DFT results

[r2SCAN with HSE06's shift] non-crystalline Ge20As40Se40 (at.%) (remark: a learned potential made the glass): refractive index at 1550 nm = 3.084
[r2SCAN] amorphous Si51P23Al21B5 oxide (remark: a learned potential made the glass): static dielectric constant = 4.21
[r2SCAN] non-crystalline Al0.73La0.27O0.644N0.571 (remark: a learned potential made the glass): static dielectric constant = 14.9
[r2SCAN with HSE06's shift] amorphous Ge16Te42Se29S13 (remark: a learned potential made the glass; this method failed a lab check: Tauc gap, between like materials): calculated Tauc gap = 0.854 eV
[r2SCAN with HSE06's shift] non-crystalline (Ga2O3)0.294(ZnO)0.529(In2O3)0.176 (remark: a learned potential made the glass): refractive index at 633 nm = 2.013
[r2SCAN with HSE06's shift] non-crystalline (TiO2)0.829(HfO2)0.135(Ta2O5)0.036 (remark: a learned potential made the glass): calculated Tauc gap = 4.10 eV, refractive index at 633 nm = 2.364
[r2SCAN] amorphous Sn48In26Ga15Zn11 oxide (remark: a learned potential made the glass): static dielectric constant = 14.2
[r2SCAN+rVV10] non-crystalline (In2O3)0.786(HfO2)0.214 (remark: a learned potential made the glass): density = 7.226 g/cm³, Young's modulus = 117 GPa, mean coordination of the cations = 5.75, mean bond length = 2.155 Å, formation energy = -2.05 eV/atom
[r2SCAN with HSE06's shift] non-crystalline (HfO2)0.578(TiO2)0.353(Ta2O5)0.07 (remark: a learned potential made the glass): calculated Tauc gap = 4.35 eV, refractive index at 633 nm = 2.224
[r2SCAN with HSE06's shift] non-crystalline (Al2O3)0.385(SiO2)0.462(Y2O3)0.154 (remark: a learned potential made the glass): calculated Tauc gap = 6.25 eV, refractive index at 633 nm = 1.660
[r2SCAN with HSE06's shift] non-crystalline Ge28Si17Te29Se26 (at.%) (remark: a learned potential made the glass; this method failed a lab check: Tauc gap, between like materials): calculated Tauc gap = 0.891 eV
[r2SCAN+rVV10] non-crystalline Ge27Si20Te53 (at.%) (remark: a learned potential made the glass): density = 4.829 g/cm³, Young's modulus = 26.7 GPa, mean coordination = 2.92, mean bond length = 2.594 Å, formation energy = 0.0571 eV/atom